NH2- and NH-bearing amorphous Si3N4 in reconstructed form, with HCl added at 3.4 per nm², recoil ejection of Cl from the surface, kick along the outward normal to the Cl atom, which has no covalent bonds to the surface and lies 1.36 Å below the highest atom, 1.16 nm² cell at 0 K | RPBE on r2SCAN geometries (remark: not checked against measurements; it's an ion on the surface but leaves neutral, so this includes moving an electron; a learned potential made the glass) | energy cost of removing a neutral chlorine atom with all atomic positions fixed 4.89 eV
amorphous Ga-Zn oxide (Ga:Zn = 5:1), H atom (of a hydroxyl; nearest O at 0.971 and 2.24 Å; its O has Ga at 2.06 Å (which has 6 O), Zn at 2.07 Å (4 O), Ga at 2.25 Å (5 O)) at interstitial H (charge +1; as a hydroxyl; nearest metals Ga at 2.3 Å, Zn at 2.3 Å, Ga at 2.6 Å, Ga at 2.7 Å and Ga at 2.8 Å) | HSE06 on r2SCAN geometries (remark: such values missed their lab check, which had only other elements; a learned potential made the glass; includes a lasting rearrangement of the glass) | nuclear quadrupole coupling constant C_Q of ²H 0.287 MHz | quadrupole asymmetry parameter η 0.03
Si-Si bond cleavage in the anion SiF3-SiH2BH3⁻ by OH⁻ in aqueous solution (B-doped Si cluster model), 3 added explicit waters, c(etchant) = 1 mol/L, along the associative path | LC-ωPBE-D3(BJ)/SMD//B3LYP-D4 (remark: this method missed its lab check; no saddle was found, so a constrained structure stands in for it; continuum solvation is poor at so high a charge) | G(TS1) − G(separated reactants) for Si–O bond formation with H transfer at 25 °C 43.9 kJ mol⁻¹
sapphire (alumina), Co at the Al position (Co_Al), charge -1, spin 3/2, about C3 symmetry, nucleus: Al with 6 O at 1.83 to 2.02 Å, 2.78 Å from the atom with the most spin, mean of 3 alike | DFT-HSE06 (remark: the isotropic part lacks core polarization) | isotropic ²⁷Al HFCC -0.23 MHz | b(²⁷Al) = (A∥ − A_iso)/2 0.87 MHz
NiAl (space group Pm-3m), Ir on Al's site | PBEsol on r2SCAN geometries (remark: not checked against measurements) | heat of solution of iridium (references: bulk Ir and bulk Al) 1.49 eV
clean Al(111), ordered monolayer of the alkyne C10H18 (R-C≡CH → RCC* + ½ H2, R = octyl), 1-molecule cell, 3.63 molecules/nm² | rev-vdW-DF2 (remark: this kind of calculation missed its lab check; such tilts were far too large) | chain tilt angle from the surface normal 50 degrees
elementary step HCOOH* → HCOO* + H* over Ru(10-15) in the presence of 1.8 adsorbed PhEt molecules per nm², 1.69 nm² cell, PhEt: ethylbenzene | r2SCAN+rVV10//rev-vdW-DF2 (remark: the same calculation in rev-vdW-DF2 missed its lab check on clean surfaces' barriers; the clean surface's cell may differ in width) | transition-state energy relative to that on the clean surface, both referenced to the gas phase 0.10 eV
Ge(110) surface with each topmost Ge atom bonded to one H atom, etch step (*Ge)(*GeH)GeF2 + H2O(g) → (*GeH)GeF2(OH) + *GeH (H2O breaking the Ge-Ge back bond; once the site has reacted with 1 HF), 1.36 nm² surface cell | HSE06-D3(BJ)//r2SCAN+rVV10 with a ωB97M-V cluster correction (remark: not checked against measurements) | adsorption energy E_ads before reaction (negative = exothermic) -0.19 eV | E(product) − E(separated reactants) -0.29 eV
amorphous In-Ga-Zn oxide (In:Ga:Zn = 2:3:1), Ga atom (bonded to 5 O at 1.88 to 1.98 Å), defect-free, quenched sample 4 | HSE06 on r2SCAN geometries (remark: such values missed their lab check; a learned potential made the glass) | ⁷¹Ga NMR quadrupolar coupling parameter C_Q 15.9 MHz
hexagonal cobalt (Co) (space group P63/mmc, #194), (0001) cleavage through a layer of substitutional Ta on Co sites, 4.78 Ta atoms/nm² (1 per 4 primitive surface cells), charge-neutral supercell, cleaved between atomic layers 1.98 Å apart | DFT-PBEsol | maximum local magnetic moment at a rigid opening of 0.25 Å 1.72 μ_B | maximum local magnetic moment at a rigid opening of 0.45 Å 1.76 μ_B | maximum local magnetic moment at a rigid opening of 0.55 Å 1.78 μ_B | maximum local magnetic moment at a rigid opening of 0.65 Å 1.78 μ_B | maximum local magnetic moment at a rigid opening of 0.9 Å 1.80 μ_B | maximum local magnetic moment at a rigid opening of 1.4 Å 1.80 μ_B
amorphous Ga2O3 (a-Ga2O3), O atom (bonded to 3 Ga at 1.86 to 1.89 Å), defect-free, melt-quenched sample 5 | DFT-r2SCAN (remark: such values missed their lab check; a learned potential made the glass) | ¹⁷O C_Q 5.65 MHz | quadrupole asymmetry parameter η 0.42
amorphous Ga-Zn mixed oxide with a molar Ga-to-Zn ratio of 1:2, Zn atom (bonded to 4 O; 3.96 Å from the defect) at an O vacancy with one H 3.8 Å away (charge -1; as H on metal; the missing O was bonded to 2 Ga and 1 Zn; the metals nearest to the vacant site are Zn at 1.7 Å, Ga at 1.8 Å, Zn at 2.1 Å, Zn at 2.4 Å and Zn at 2.8 Å) | LAK on r2SCAN geometries (remark: such values missed their lab check; a learned potential made the glass; metals trap two of the electrons, and in HSE06 such forms are almost never as stable as charge +1) | C_Q(⁶⁷Zn) 16.1 MHz
thermal ALD of MoSi2 on Mo/Si-terminated tetragonal MoSi2(110) from MoH2Cp2, then Si3H8, doses: 10 Pa for 2 s then 100 Pa for 10 s, with 5 s purges | a mean-field microkinetic model on r2SCAN+rVV10//rev-vdW-DF2 (worse than guessing on published processes) (remark: this model missed its lab check; the precursor already loosens a ligand as it lands; the model has no sink for the precursor's carbon, so any that stays limits growth; no growth of MoSi2, with solid SiC favoured; that may be false, as this functional puts deposition too far uphill) | net GPC (Mo, 100 °C) 0.00 atoms/nm² | net GPC (Si, 100 °C) 0.00 atoms/nm² | net GPC (Mo, 200 °C) 0.00 atoms/nm² | net GPC (Si, 200 °C) 0.00 atoms/nm²
c-indium oxide, N–Sn defect pair (N_O–Sn_In), charge state +1, C1 symmetry | RPBE at r2SCAN's lattice | N-Sn bond distance at the defect site 2.117 Å
N atom adsorbed on the mixed Al/Co-terminated CoAl(110) surface with 4.4 N/nm² preadsorbed, surface cell area 0.91 nm² | RPBE//rev-vdW-DF2 (remark: the same calculation in rev-vdW-DF2 missed its lab check on clean surfaces; the program warned about an electronic state; the layer rearranges into a higher form than its reference, and a lower one may exist) | formation energy w.r.t. NH3(g) + H2(g) 1.26 eV | adsorption energy relative to that on the clean surface (positive = destabilized) 0.65 eV
ZrO2 in the antipolar Pbca structure with a cation-site Ce doping level of 6.25%, +2% biaxial strain relative to the polar phase's (001) plane, lowest-energy orientation for this phase, one Zr30Ce2O64 SQS cell | HSE06 on r2SCAN+rVV10 geometries (remark: not checked against measurements) | computed band gap Eg (counting any defect levels) 4.02 eV